Ti₆C₂N (space group P4₂/mnm, no. 136); MACE-MPA-0 (machine-learned potential); shear modulus (Hill average) 104.5 GPa; Young's modulus (Hill average) 265.6 GPa; elastic constant C11 308.0 GPa; elastic constant C12 147.4 GPa; elastic constant C13 115.4 GPa; elastic constant C33 367.5 GPa
Ca₂Pt₇GaSi₃ (space group I4̄m2, no. 119), neutral silicon vacancy (5-fold site), 26-atom cell, from the pure elements; HSE (remark: doubtful: it includes the strain energy of another functional's geometry); formation energy 3.30 eV
Fe2CoNi3 (space group Cmmm), (010) surface, 10.4 Å film; HSE (remark: doubtful); spin polarisation near the Fermi level -41.73 %
Ti₂CN (space group P1̄, no. 2), carbon-site silicon (site 1 of 2), 1 in 6; HSE; density of states within about 0.4 eV of the Fermi level 0.261 states/eV per atom
Cd2In3AlO8 (space group R-3m), Pb substituting for In, 1 in 6; PET-OMat-S (machine-learned potential); substitution energy 2.30 eV
Pd₅Au₄Ag₂ (space group P1̄, no. 2), (010) surface plane, 4.8 Å film; HSE (remark: doubtful); density of states within about 0.2 eV of the Fermi level 0.382 states/eV per atom
double perovskite MgLa₂ZrO₆, (010) surface plane, 8.6 Å film; TM; ionization potential 5.55 eV
KICl₂ (potassium dichloroiodate) (space group P6₃/mmc, no. 194), (112̄0) surface plane, 5.0 Å film; r²SCAN; electron affinity 3.65 eV
Nb₅Ru (space group C2/m, no. 12), niobium-site molybdenum (site 1 of 3), 1 in 20; GGA-PBEsol; density of states within about 0.4 eV of the Fermi level 0.790 states/eV per atom
RuAl₃ (space group P4₂/mnm, no. 136), aluminum-site indium (9-fold site), 1 in 24; BEEF-vdW (remark: doubtful: it includes the strain energy of another functional's geometry); substitution energy 0.84 eV
TiCoPdGa (space group I4̄m2, no. 119), neutral titanium vacancy, 32-atom cell, from the pure elements; HSE (remark: doubtful: it includes the strain energy of another functional's geometry); formation energy 2.91 eV
Pt₂Ni₃Pd₃Ge₄Si₄ (space group I4mm, no. 107); GGA-PBEsol; formation energy -0.47 eV/atom
MgPt2Ga (space group P63/mmc); r²SCAN+SOC (remark: doubtful: it includes the strain energy of another functional's geometry); formation energy -0.72 eV/atom
Rb₂K₂BeAs₂ (space group R3̄m, no. 166); r²SCAN; formation energy -0.55 eV/atom
MgLa₂SiO₆ (space group I4/m, no. 87), (100) surface plane, 5.4 Å film; HSE; calculated band gap 5.07 eV
LiAgCuPS4 (space group Aem2); HSE; calculated band gap 3.01 eV